Formula  Symmetry  Case  Method  Remark  Result
In-Ga-O in the amorphous phase (In:Ga at. ratio 3:1)  -  O atom (bonded to 2 In and 1 Ga at 1.78 to 2.14 Å), pristine, quenched model 3  LAK on r2SCAN geometries  such values missed their lab check; a learned potential made the glass  C_Q (e²qQ/h) of ¹⁷O 4.23 MHz
amorphous HfO2 on amorphous In3GaZn2O8  -  In atom (bonded to 5 O at 2.06 to 2.16 Å; 2.6 Å from the defect's centre; 3.2 Å into the amorphous In3GaZn2O8 from the interface) at N on O's site with added H (charge +2; 1.6 Å into the amorphous In3GaZn2O8 from the interface) in a stack  HSE06 ΔSCF  atoms' shifts narrowly missed their lab check; one small model of the interface; includes a wider rearrangement of the stack; a lower structure may be missing  In 3d binding energy shift relative to the average inside the defect-free amorphous In3GaZn2O8 0.31 eV
electron-impact ion-pair formation from gas-phase SnH2Br2 giving SnHBr2⁺ and H⁻  -  -  PBE0-D3(BJ)//ωB97X-D3(BJ)  not checked against measurements  thermochemical threshold at 0 K 10.22 eV
BAs (boron monoarsenide)  F-43m, cubic  substitutional S solute on the As site at a coherent (111) twin boundary, rotational twin, charge state +1  r2SCAN (VASP)  -  Bader charge of S at the site nearest the fault plane -1.1 e; closest sulfur–boron contact at the position nearest the plane of the fault 2.031 Å; off-center displacement of S at the site closest to the fault plane 0.01 Å; Bader charge of S far from the fault -1.2 e; smallest sulfur–boron separation well away from the fault 2.031 Å; S off-site displacement (far from the fault plane) 0.00 Å
Pd (palladium)  Fm-3m, cubic  interstitial nitrogen (N(i)) diffusion, N in 3-fold Pd coordination at the rate-determining saddle point for three-dimensional diffusion  DFT-r2SCAN  run without spin, though r2SCAN would give the crystal moments  d_min(N-Pd) 1.87 Å; separation of the nitrogen atom from the closest ideal N-neighboring palladium lattice site 1.62 Å; jump length of N 1.70 Å
Si(100)-(2×1):H with one H on each dimer atom  -  etch step (*Ge)(*Si)(*SiH)SiF + HF(g) → (*Ge)(*SiH)SiF2 + *SiH (HF breaking the Si-Si back bond; Ge in place of one of the site's Si neighbours), cell area 1.18 nm²  rev-vdW-DF2//r2SCAN+rVV10  r2SCAN+rVV10 missed its lab check on barriers  E(TS) − E(adsorbed state) 1.52 eV; transition state energy with respect to the separated reactants 1.18 eV; E_b,rev 1.96 eV
ZrSi2 (zirconium disilicide)  Cmcm, orthorhombic  tungsten substitutional on silicon (WSi), 4c silicon site, first neighbor another silicon atom 2.60 Å away  r2SCAN + defect scattering theory  not checked against measurements  Tr(Δρ_0)/(3c) (c → 0) 125 μΩ cm per at.%; residual resistivity increase per at.% of defects along [100], dilute limit 78.8 μΩ cm per at.%; b-axis residual resistivity per atomic percent in the dilute limit 232 μΩ cm per at.%; c-axis residual resistivity per atomic percent in the dilute limit 65.3 μΩ cm per at.%
Hf(NEtMe)4 adsorbed on TiN(111), with a full layer of O in the places of the next N, and H on one O in three  -  coverage 0.62 per nm², reacted: HfC12H35N4 (with H3 from the surface, on O)  vdW-DF2  not checked against measurements; an idealized termination; other products may be lower  ΔE_ads, reactive, from the gas phase (exothermic < 0) -2.46 eV
gas-phase dissociative ionization e⁻ + YCl2(OEt) → YCl(OEt)⁺ + Cl + 2 e⁻  -  -  B2GP-PLYP-D3(BJ)//ωB97X-D3(BJ)  not checked against measurements  thermochemical threshold at 0 K 11.18 eV
the gas-phase dissociative electron attachment e⁻ + W(O)H2 → W(O)H⁻ + H  -  -  B2GP-PLYP-D3(BJ)//ωB97X-D3(BJ)  not checked against measurements; spin-contaminated  thermochemical threshold at 0 K 1.91 eV
gas-phase addition MoO2(acac)2 + NH3 → MoO(acac)2(NH2)(OH)  -  acac: acetylacetonate  transition-state theory with Eckart tunneling on r2SCAN-D4//ωB97X-D3(BJ)  not checked against measurements; may be far slower at low pressure  log10 of the high-pressure-limit rate constant (cm³ molecule⁻¹ s⁻¹) at 100 °C -29.9; log10 of the high-pressure-limit rate constant (cm³ molecule⁻¹ s⁻¹) at 200 °C -26.6; log10 of the high-pressure-limit rate constant (cm³ molecule⁻¹ s⁻¹) at 300 °C -24.4; log10 of the high-pressure-limit rate constant (cm³ molecule⁻¹ s⁻¹) at 400 °C -22.9
Sn–N bond cleavage in Sn(OH)3-NHSn(OH)3 (a cluster model of an oxidized tin nitride surface) by HF in aqueous solution  -  with 3 extra explicit water molecules and 1 M etchant, route where the new group first attaches to the metal  ωB97M-V/SMD//B3LYP-D4  this method missed its lab check; the metal has fewer neighbors than in many solids, so may react far more easily than its film; the metal may hold too few waters; ωB97M-V's barriers on metals are below measured ones; forms with a further bridge, which can be much lower, were left out  in vacuo electronic energy contribution to the free energy of activation at 25 °C 48.3 kJ/mol; contribution of implicit solvation to the free energy of activation at 25 °C 11.6 kJ/mol; zero-point component ΔE_ZPE of the Gibbs activation energy at 25 °C -4.6 kJ/mol; thermal enthalpy contribution to ΔG‡ at 25 °C -0.5 kJ/mol; −TΔS contribution to ΔG‡ at 25 °C 0.8 kJ/mol
HCl on substrate-free monolayer h-BN  -  adsorbed as the whole molecule, 0.74 per square nanometre  rev-vdW-DF2//r2SCAN+rVV10  not checked against measurements  energy of adsorption, negative when adsorption is favorable -0.18 eV
SiBr4 + AlH3 → SiHBr3 + AlH2Br (gas-phase ligand exchange)  -  -  r2SCAN-D4//ωB97X-D3(BJ)  not checked against measurements  H(TS) − ΣH(isolated starting reactants) at 298 K for step 1 of 2 on the singlet path -3.7 kJ/mol
wurtzite ZnO  P63mc  Sb on Zn's site, charge +3  DFT-r2SCAN  -  Bader charge on a single Zn atom at 5.4 Å from the defect centre 1.23 e
chlorinated monoclinic HfO2(-111), with 2.3 terminal Cl and 6.9 bridging Cl per nm²  -  surface Hf atom (bonded to 5 O and 2 Cl; 2.3 Å below the surface's top heavy atom; one of 3 alike)  r2SCAN on r2SCAN+rVV10 geometries  -  ground-state q_Bader(Hf) 2.59 e; QTAIM charge of Hf in the presence of the core hole, including the hole's charge 2.71 e